Calculated properties

Q: What does LAK + Landauer transport give for the Ta impurity in a Σ5(001) twist boundary of FCC Ir (substitutional (Ir replaced), solute loading 1.35 atoms per nm²) (remark: the same calculation in r2SCAN missed its lab check on pure metals' clean boundaries; may not be converged)?
A: The specific resistance added to the clean boundary's is 0.076 fΩ m², the specific resistance is 0.699 fΩ m², the mean electron reflection probability is 58.2 % and the Landauer conductance per area is 0.8324 ×10¹⁵ S/m².

Task: estimate the r2SCAN + Landauer transport result for Ru_Ni at the Σ7 (321)[-111] STGB in CsCl-type NiAl (solute coverage of 3.26 nm⁻²) (remark: this method missed its lab check on pure metals' clean boundaries; may not be converged).
Answer: specific resistance added to the clean boundary's 0.22 fΩ m², specific resistance 0.959 fΩ m², mean electron reflection probability 50.1 % and Landauer conductance per area 0.5220 ×10¹⁵ S/m²

Task: estimate the PBEsol + Landauer transport result for Cu at the Σ5 symmetric tilt GB in bcc W with boundary plane (310) and tilt axis [001] (substitutional (W replaced), solute loading 6.3 atoms per nm²) (remark: the same calculation in r2SCAN missed its lab check on pure metals' clean boundaries; the solute changed the boundary's structure; the functionals differ widely on the added resistance; may not be converged).
Answer: specific resistance added to the clean boundary's 0.19 fΩ m², specific resistance 1.21 fΩ m², mean electron reflection probability 53.6 % and Landauer conductance per area 0.4411 ×10¹⁵ S/m²